crystal  system  method  remark  stable charge across the gap of amorphous InGa3Zn2O8 [e]
regular O atom (as a self-trapping site) near the interface of amorphous Al2O3 on amorphous InGa3Zn2O8  0.1 Å into the amorphous InGa3Zn2O8 from interface 1, at a site bonded to 1 Al + 1 Ga  HISS  one site in one model; shallow levels aren't counted  0.00